MgCd2Hg2S5 (I-4m2), (100) surface, 8.3 Å film | r²SCAN+D4 | CBM depth below vacuum 4.4 eV